Within DFT-PBE, NiCu [Pm-3m] (remark: doubtful) is found to have an average DOS within approximately ±0.2 eV of the Fermi level of 1.238 states/eV per atom and a spin polarization around the Fermi energy of -28.81 %. Within DFT-HSE06, Pb2ZrTiO6 [Fm-3m] is found to have a computed energy band gap of 3.9 eV. Within rSCAN, a Mg4S3Te(11-20) slab [P3m1] (film thickness 8.3 Å) is found to have a VBM depth below vacuum of 6.0 eV. Within PBE+D3, a NaIn2(10-11) slab [P6/mmm] (film thickness 11.1 Å) (remark: doubtful: it includes the strain energy of another functional's geometry) is found to have a γ_surf of 0.5 J m-2. The neutral Th self-interstitial in Th3Al2 [P4/mbm] (30-atom supercell) was studied in DFT-r2SCAN, where its max. displacement of host atoms equals 3.281 Å. Within rVV10, a tin disulfide(110) slab [I-42d] (film thickness 15.2 Å) is found to have a VBM depth below vacuum of 6.6 eV. Experiment gives SnS2 (P-3m1) an ionisation energy of 6.44 eV (single crystal, 300 K, slight surface contamination, possible band bending, XPS). The (100) surface of PtCuAl4 [I422] (12.3 Å film) was studied in DFT-PBE, where its WF equals 4.3 eV. Within DFT-PBEsol, La4MnFe3Si4 [I-42m] is found to have a magnetic moment per atom of 0.2 μ_B/atom.